KCoCl4 in I41/a by r2SCAN+U → calculated band gap 1.33 eV